formula; space group; functional; result
monoclinic Pd8NbMg2; C2/m; r²SCAN; "hyperbolic window width 0.00 eV; interband ε2 averaged over 800–2500 nm 43"
tetragonal ZnCo4; I4/m; r²SCAN; "elastic constant C11 258 GPa; elastic constant C12 128 GPa; elastic constant C13 170 GPa; elastic constant C33 233 GPa; elastic constant C44 132 GPa; elastic constant C66 99.5 GPa"
Ni2Mn3O8; C2/m; r²SCAN+U; "me* (3° from c*) 1.2 m₀; me* along b 2.4 m₀; conduction-band effective mass at 3° from the a axis 2.5 m₀"
LaAuGa4; P21/m; r²SCAN; "hyperbolic window width 0.00 eV; interband ε2 averaged over 800–2500 nm 58"
KBeSbSe3; P21/m; r²SCAN+rVV10; "energy above the hull (EAH) 60 meV/atom; cohesive energy per atom 3.41 eV/atom; crystal density 4.04 g/cm³; formation energy per atom including spin-orbit coupling -0.791 eV/atom"
InRhIrO6; P-31c; r²SCAN; magnetization M 0.33 μB/atom
tetragonal Cu6BaAs4; I4/mmm; r²SCAN; "real part ε1 of the complex permittivity for 633 nm light -4.8; optical dielectric constant (imaginary part, 633 nm) 2.6"
tetragonal ordered YSb0.8As0.2; I4/mmm; r²SCAN+rVV10; "unscreened Drude plasma frequency ħω_p 1.94 eV; lowest plasmon energy 15.26 eV; solar absorptance of an opaque sample 61 %; T_vis of a 10 nm film 36 %; hyperbolic window width 0.00 eV; interband ε2 averaged over 800–2500 nm 8.1"
tetragonal In8PdSr2; P4/mmm; r²SCAN; bulk modulus B0 46 GPa
Pt3In2Ga2; C2/m; r²SCAN; "imaginary part of the dielectric constant due to interband transitions at 3 eV 12; imaginary part of the dielectric constant due to interband transitions at 5 eV 8.6"
PbFCl-type SmOCl; -; r²SCAN; "basal-plane hole effective mass 1.5 m₀; hole effective mass along c 5.5 m₀"
tetragonal Al2ZrHf2; P4/mbm; r²SCAN; "real part ε1 of the complex permittivity for 633 nm light 2.3; optical dielectric constant (imaginary part, 633 nm) 13"
trigonal Zn3Au2; P-3m1; r²SCAN; "plasma frequency ωp 7.70 eV; r.m.s. Fermi speed 11.6 ×10⁵ m/s; ρλ 9.95 ×10⁻¹⁶ Ω m²; minimum plasma energy ħω_p 7.22 eV; plasma frequency along the direction where it is highest 7.93 eV; ρ0λ along the best axis 9.60 ×10⁻¹⁶ Ω m²"
monoclinic Sn4Ti3Zr2; P2_1/c; r²SCAN; calculated Eg 0.00 eV
orthorhombic Zn5Pd6Mg; Cmmm; r²SCAN; "unscreened Drude plasma frequency ħω_p 6.95 eV; smallest eigenvalue of the unscreened plasma frequency tensor 5.94 eV; plasmonic figure of merit −ε′/ε″ at 633 nm 0.66; solar absorptance of an opaque sample 32 %; T_vis of a 10 nm film 38 %; hyperbolic window width 0.00 eV"
monoclinic InBiK2O4; P2/m; r²SCAN; "avg. Bader charge (K) 0.82 e; avg. Bader charge (Bi) 1.80 e; avg. Bader charge (In) 1.86 e; avg. Bader charge (O) -1.33 e"